DFT results

According to HSE, InSb [Cmcm] (+1% biaxial strain in the (010) plane, other dimensions held) has a density of states within about 0.4 eV of the Fermi energy of 0.334 states/eV per atom.